Calculated properties

rutile TiO2 with 2 Sc for Ti and 1 O vacancy in 8 formula units, lowest arrangement found, (110) film clamped to the lattice of SnO2, space group Cm; LDA (remark: not checked against measurements; for one orientation of the dopants); strain energy relative to the unstrained cell: 161.6 meV per formula unit; in-plane stress (σxx + σyy)/2 (tensile positive): 15.7 GPa; basal-parameter misfit strain imposed on the film plane (+ tensile, − compressive): 2.80 %; in-plane strain ε∥ applied via c (> 0 for tension): 5.59 %
rutile TiO2 with 1 Hf for Ti in 8 formula units, (110) film at 0% biaxial strain, space group C2/m; PBEsol (remark: not checked against measurements; for one orientation of the dopants); strain energy relative to the unstrained cell: 0.0 meV per formula unit; in-plane stress (σxx + σyy)/2 (tensile positive): 0.0 GPa
rock-salt MgO with 2 Be for Mg in 16 formula units, one quasi-random cell, (111) film clamped to the lattice of TiN, space group P1; PBEsol (remark: not checked against measurements); strain energy relative to the unstrained cell: 0.4 meV per formula unit; in-plane stress (σxx + σyy)/2 (tensile positive): 1.1 GPa; in-plane biaxial strain (tensile positive): 0.34 %
rutile TiO2 with 1 Ge for Ti in 8 formula units, (110) film at 0% biaxial strain, space group C2/m; r2SCAN+rVV10 (remark: not checked against measurements; for one orientation of the dopants); strain energy relative to the unstrained cell: 0.0 meV per formula unit; in-plane stress (σxx + σyy)/2 (tensile positive): 0.0 GPa
rutile TiO2 with 1 Hf for Ti in 8 formula units, (110) film clamped to the lattice of SnO2, space group Cm; r2SCAN+rVV10 (remark: not checked against measurements; functionals give different space groups; for one orientation of the dopants); strain energy relative to the unstrained cell: 197.4 meV per formula unit; in-plane stress (σxx + σyy)/2 (tensile positive): 14.4 GPa; basal-parameter misfit strain imposed on the film plane (+ tensile, − compressive): 2.74 %; in-plane strain ε∥ applied via c (> 0 for tension): 7.18 %
SrTiO3 perovskite, (111) film coherently strained to CaRuO3, space group P-1; LDA (remark: not checked against measurements); strain energy relative to the unstrained cell: 60.2 meV per formula unit; in-plane stress (σxx + σyy)/2 (tensile positive): -8.3 GPa; in-plane biaxial strain (tensile positive): -2.11 %
rutile TiO2 with 2 Al_Ti and 1 V_O per 16-f.u. cell, lowest arrangement found, (101) film strained 50% of the way to the lattice of IrO2, space group Cm; LDA (remark: not checked against measurements; the rutile cell can't hold a distortion that may lower it; functionals give different space groups; for one orientation of the dopants); strain energy relative to the unstrained cell: 1.4 meV per formula unit; in-plane stress (σxx + σyy)/2 (tensile positive): -0.9 GPa; basal-parameter misfit strain imposed on the film plane (+ tensile, − compressive): -1.06 %; in-plane strain ε∥ applied via c (> 0 for tension): 3.90 %
LaScO3 perovskite, pseudomorphic (001) layer, equibiaxial strain +2%, crystal symmetry P21/m; PBEsol (remark: not checked against measurements); strain energy relative to the unstrained cell: 47.5 meV per formula unit; in-plane stress (σxx + σyy)/2 (tensile positive): 5.5 GPa
TiO2 with a rutile-type crystal structure, (001) film, in-plane lattice fixed 50% of the way from stress-free to that of WO2, I-4 structure; PBEsol (remark: not checked against measurements); strain energy relative to the unstrained cell: 56.0 meV per formula unit; in-plane stress (σxx + σyy)/2 (tensile positive): 7.8 GPa; in-plane biaxial strain (tensile positive): 3.23 %
TiO2 with a rutile-type crystal structure, (100) film at -0.5% biaxial strain, space group Pnnm; r2SCAN+rVV10 (remark: not checked against measurements); strain energy relative to the unstrained cell: 1.6 meV per formula unit; in-plane stress (σxx + σyy)/2 (tensile positive): -1.7 GPa
SrHfO3 perovskite, pseudomorphic (001) layer, equibiaxial strain -1%, crystal symmetry P21/m; PBEsol (remark: not checked against measurements); strain energy relative to the unstrained cell: 13.2 meV per formula unit; in-plane stress (σxx + σyy)/2 (tensile positive): -3.3 GPa
SrTiO3 perovskite, (111) film coherently strained to SrIrO3, space group Cc; r2SCAN+rVV10 (remark: not checked against measurements); strain energy relative to the unstrained cell: 10.5 meV per formula unit; in-plane stress (σxx + σyy)/2 (tensile positive): 3.1 GPa; in-plane biaxial strain (tensile positive): 0.94 %
Ca-substituted perovskite SrTiO3 (4 Ca on Sr sites per 8 formula units), one quasi-random cell, (001) film clamped to the lattice of SrVO3, space group Pm; r2SCAN+rVV10 (remark: not checked against measurements; the perovskite cell's tilts and polarity may come from its cation order; for one orientation of the dopants); strain energy relative to the unstrained cell: 20.6 meV per formula unit
Zr-substituted perovskite SrTiO3 (1 Zr on Ti sites per 4 formula units), (001)-oriented film under -3% biaxial strain, space group P4; r2SCAN+rVV10 (remark: not checked against measurements; for one orientation of the dopants); strain energy relative to the unstrained cell: 69.9 meV per formula unit; in-plane stress (σxx + σyy)/2 (tensile positive): -7.9 GPa
SrTiO3 perovskite, pseudomorphic (110) layer, equibiaxial strain -0.5%, crystal symmetry C2/m; LDA (remark: not checked against measurements); strain energy relative to the unstrained cell: 2.5 meV per formula unit; in-plane stress (σxx + σyy)/2 (tensile positive): -1.5 GPa
BaSnO3 perovskite, pseudomorphic (001) layer, equibiaxial strain 0%, crystal symmetry I4/mcm; PBEsol (remark: not checked against measurements; its symmetry isn't settled); strain energy relative to the unstrained cell: 0.2 meV per formula unit; in-plane stress (σxx + σyy)/2 (tensile positive): -0.1 GPa